compound, system, method, remark, 2D density of N(film)···Ti(electrode) close contacts [per nm²], min. contact length (film N to electrode Ti) [Å], "average N–Ti contact length (N in the film, Ti in the electrode) [Å]", 2D density of Al(film)···Ti(electrode) close contacts [per nm²], min. contact length (film Al to electrode Ti) [Å], "average Al–Ti contact length (Al in the film, Ti in the electrode) [Å]"
"shorted parallel-plate capacitor made of (0001)-oriented WZ Al0.67Sc0.33N and (111)-oriented, titanium-terminated TiN electrodes", "8 cation planes thick, ordered alloy with zigzag chains of the rarer cation, rock-salt TiN strained to fit the film, abrupt single-domain model, with Mo in place of the metal of the electrode's first plane at its top interface, polarized toward the top interface, at the interface that the polarization points away from", r2SCAN+rVV10, not checked against measurements; the electrode is strained by up to 5.6%, 25.3, 2.22, 2.29, 14.5, 2.62, 2.86